Simulation summary

| Formula | Space group | Case | Method | Remark | Result | lab value |
|---|---|---|---|---|---|---|
| triclinic Ni14Pd2Si16C | P1 | no spin | r2SCAN | - | mass density 6.18 g/cc; cohesive energy per atom 5.08 eV per atom; electronic density of states at the Fermi level N(E_F) 0.276 per eV per atom | - |
| Magnéli phase purple tungsten oxide | - | - | r2SCAN+U | - | formation enthalpy -2.17 eV per atom | formation enthalpy -13800 kJ/mol (monoclinic) |
| ScMo | Pm-3m | - | linear response in LDA | - | largest Stoner product 0.79 | - |
| orthorhombic SrAg2In5 | Immm | (010) facet, slab: large | r2SCAN | - | OH adsorption energy (r2SCAN) -1.51 eV; OOH adsorption energy (r2SCAN) 1.82 eV; r2SCAN adsorption energy difference (OH minus OOH) -3.334 eV | - |
| monoclinic Al2Ge2O7 | C2/c | (11-1) facet | r2SCAN+rVV10 | - | ionisation energy 8.31 eV | - |
| hexagonal Ni2SbTe | P-6m2 | (10-10) facet | PET-MAD, on structures that it relaxed and DFT didn't | on the Sb side of (10−10), next to Ni | energy barrier for dissociating gaseous H2 on the surface from a machine learning force field (MLFF), with structures optimised by the same model 0.23 eV; H2 dissociation TS energy from a machine-learning potential on structures it optimized 0.23 eV; machine-learned force field (MLFF) energy of side-by-side H2 dissociation products at MLFF-optimized geometries 0.18 eV | - |
| Er2CuAl | Fm-3m | - | r2SCAN+rVV10 | - | G 37 GPa; Young's modulus (Y) 95 GPa | - |
| rhombohedral thallium hafnium bromide | R-3 | - | r2SCAN+rVV10 | - | volume 31.5 Å^3/atom | - |